Computed values

With DFT (r2SCAN), we obtain for trigonal Li3Pd2Tl4 (P-3m1) a K_0 of 58 GPa.
With hybrid DFT (HSE06), we obtain for Be2PN3 (Cc) a calculated electronic band gap of 5.0 eV.
With Boltzmann equation in PET-MAD, on a structure that the potential relaxed and DFT didn't, we obtain for tetragonal CsBaSb (P4/nmm) (temperature: 300) a mean frequency-normalised phonon linewidth at 300 K from MLIP-based Boltzmann transport of 12.90 %.
With DFT (r2SCAN), we obtain for trigonal Tb5YN4 (P-3m1) a shear modulus of elasticity of 49 GPa and a modulus of elasticity in tension of 127 GPa.